Simulation summary

PbBi2S4 (R-3m), neutral Bi vacancy, 28-atom cell / HSE06 / calculated largest spacing between adjacent energy levels near the Fermi level 1.175 eV